Simulation summary

crystal, space group, case, functional, remark, result
Cu4O3, I41/amd, "P substituting for O (site 1 of 2), 1 in 12", DFT (r2SCAN), -, density of electronic states g(E) within roughly 0.4 eV on either side of the Fermi level 0.241 states/eV per atom; spin polarization P close to the Fermi level -28.70 %; total magnetic moment per cell 3.008 μB; maximum local spin moment 0.554 μB
As2 La1 Zn2 (101̄1), P3̄m1, 9.7 Å thick, SevenNet-0 (machine-learned potential), -, surface energy per unit area 0.39 J m-2
Co2Ag2Cu3, Cm, "Pb substituting for Ag (next to 4 Ag, 5 Co and 3 Cu), 1 in 10", hybrid DFT (HSE06), doubtful: it includes the strain energy of another functional's geometry, substitution energy E_sub -0.05 eV
Au3 In3 Pd1 Sn2, P3m1, "Cd_Sn (10-fold site), site fraction 1/8", r2SCAN+SOC, doubtful: it includes the strain energy of another functional's geometry, substitution energy E_sub -0.26 eV
ordered Mg₀.₅Zn₀.₅S (112̄0), P3m1, 3.9 Å thick, mBEEF, doubtful: it includes the strain energy of another functional's geometry, surface energy per unit area 0.42 J m-2
Mg1 Sn1 Sr2 (110), Fm3̄m, 11.3 Å thick, HISS, doubtful: it includes the strain energy of another functional's geometry, surface energy per unit area 0.55 J m-2
ordered GeS₀.₅Te₀.₅, -, 2D sheet, DFT (LDA), doubtful, E_vac − E_CBM 3.82 eV
S4 Sb1 Sc4, C2/m, -, PET-OMat-S (machine-learned potential), -, bulk modulus 65 GPa
BaAu2Sn, P63/mmc, -, DFT (PBEsol), -, formation energy from the elements -0.56 eV atom⁻¹
Ga4 Ni8 Sc2 Ta1 Zr1, Imm2, -, DFT (PBEsol), -, polycrystalline longitudinal sound velocity 5.410 km s⁻¹; polycrystalline transverse sound velocity 2.777 km s⁻¹; elastic-constant Debye temperature T_D 385.9 K
Ni1 Pd1 Sn1 Zr1, F4̄3m, "neutral V_Zr, vs. pure elements, 32 atoms/cell", SevenNet-0 (machine-learned potential), -, defect formation energy 2.03 eV
beta-Zn₂V₂O₇, C2/m, -, DFT (PBEsol), -, onset of the high-absorption region (α ≥ 10/μm) 2.241 eV; index of refraction at 589 nm 3.224; extinction coefficient k at 589 nm 0.154; index of refraction at 193 nm 1.760
Ge2 Sc5 Te2, Cmce, "neutral V_Sc (14-fold site), supercell of 36 atoms", DFT (r2SCAN), -, density of electronic states g(E) within roughly 0.4 eV on either side of the Fermi level 0.731 states/eV per atom
In7 Mg2 (0001), P3̄1m, 7.3 Å thick, hybrid DFT (HSE06), -, calculated bandgap 0.00 eV
Co2 Si2 W1, I4/mmm, "Nb_W, site fraction 1/5", DFT (r2SCAN), "doubtful: the average over energy may be far from the value at the Fermi level itself, and can even change the other way", density of electronic states g(E) within roughly 0.4 eV on either side of the Fermi level 0.592 states/eV per atom
SrHOI, P63mc, "(11-20) surface, 6.3 Å film", hybrid DFT (HSE06), -, surface energy per unit area 0.28 J m-2
Pd4 Sb4 Ti3, I4̄2m, -, SCAN, doubtful: it includes the strain energy of another functional's geometry, formation energy from the elements -0.76 eV atom⁻¹
CdInSbS, R3m, "(11-20) surface, 11.0 Å film", DFT (LDA), -, ionization potential 5.15 eV
MgPbSnS3, P3m1, "neutral Pb vacancy, 24-atom cell", r2SCANh, -, calculated largest eigenvalue gap in the neighborhood of the Fermi level 1.030 eV; calculated highest occupied to lowest unoccupied eigenvalue gap 1.030 eV
Sc2HfIr3, P4/mmm, -, PET-OMAD-S (machine-learned potential), -, bulk modulus 171 GPa
ordered Na₀.₈Li₀.₂I (010), Immm, 12.7 Å thick, WC, -, E_vac − E_CBM 1.93 eV
C1 N5 Nb1 Ti5, P3m1, "neutral Cᵢ, supercell of 48 atoms", r2SCAN+SOC, -, density of electronic states g(E) within roughly 0.4 eV on either side of the Fermi level 0.371 states/eV per atom
ordered In₀.₄Ga₀.₆As₀.₆Sb₀.₄ (100), Imm2, 8.5 Å thick, DFT (r2SCAN), -, E_vac − E_CBM 3.87 eV
Ti3Si5C8, P3m1, "P substituting for C (site 2 of 8), 3.12% P", hybrid DFT (HSE06), -, calculated largest eigenvalue gap in the neighborhood of the Fermi level 1.406 eV; calculated highest occupied to lowest unoccupied eigenvalue gap 0.000 eV
Co1 O8 Sr4 Ti1, Cmmm, "neutral Oᵢ, supercell of 28 atoms", SOGGA, doubtful, total magnetic moment per cell 2.001 μB
Ag1 Bi1 Ni6, P4/mmm, -, PET-OMat-S (machine-learned potential), -, elastic stiffness c44 67.67 GPa; frequency of the highest optical mode at Γ in the computed cell 239.7 cm-1; Voigt-Reuss-Hill Poisson ratio ν_VRH 0.349; polycrystalline longitudinal sound velocity 4.586 km s⁻¹; polycrystalline transverse sound velocity 2.208 km s⁻¹; elastic-constant Debye temperature T_D 313.1 K
Cr2 Mg2 O7, -, "(110)-oriented film, ca. 15 Å thick, in the ordered crystal's own setting, outermost O sites occupied by Se", DFT (r2SCAN), -, E_vac − E_CBM 5.54 eV
Cs2 F4 O2 Os1 (010), C2/m, 9.5 Å thick, DFT (r2SCAN), -, surface energy per unit area 0.35 J m-2
Bi1 Br1 Mg1 S2, C2/m, -, PET-OMat-S (machine-learned potential), -, lowest optical-branch frequency at the BZ center (negative for an imaginary mode) 33.98 cm-1
Ag5Cu4, Fmmm, "(010) surface, 6.1 Å film", DFT (PBEsol), doubtful, density of electronic states g(E) within roughly 0.2 eV on either side of the Fermi level 0.380 states/eV per atom
Cu2 Fe2 P4 Zr3, P3̄m1, -, DFT (r2SCAN), -, density of electronic states g(E) within roughly 0.4 eV on either side of the Fermi level 0.449 states/eV per atom
Sc4CN, P2/m, "neutral N vacancy, 24-atom cell", DFT (r2SCAN), -, mean outward relaxation of the nearest neighbours around the defect 0.092 angstrom; largest host-atom relaxation distance 0.106 angstrom